Simulation summary

HSE06 predicts that an N vacancy with added H near the interface of Al2O3 on GaN(0001) (1.5 Å into the GaN from interface 1, the Ga face, (0001), of GaN against Al2O3) (remark: one site in one model; the defect moves or rebonds away from this site; includes a wider rearrangement of the stack; its depth differs with its charge; not checked against measurements) has a binding energy (positive if bound) relative to interstitial H 5.1 Å into the GaN (Fermi level at the CBM of GaN) of 1.30 eV.